Computed values

compound, symmetry, method, bulk modulus [GPa]
Na2HfGeO5, "Cmc21, orthorhombic", r²SCAN+rVV10, 104
ErRhS3, "Pnma, orthorhombic", r2SCAN meta-GGA, 107